monoclinic HfO2 (P21/c), N on O's site next to a vacancy of O, on the O site with 4 Hf neighbours at a mean 2.20 Å and the O site with 4 Hf neighbours at a mean 2.20 Å, net spin 1 μB at charge 0 and 0 μB at charge -1, in a metastable form at charge 0 by DD-r²SCAN (remark: such barriers missed their lab check, and real ones can be far lower) -> Eb,n (classical, CC diagram, q = 0 before capture) 0.35 eV, Marcus barrier for electron capture in charge state 0 0.31 eV
bare Ru(0001) slab, C atom (bonded to 2 H, N and C; one of 8 alike) of intact adsorbed Hf(NEt2)4, coverage 0.63 × 10¹⁴ cm⁻² by r²SCAN ΔSCF on r²SCAN+rVV10 geometries (remark: its lab check passed, but had no case like this) -> binding energy of the C 1s photoemission line (zero at the Fermi level, calibrated using one measured line) 285.57 eV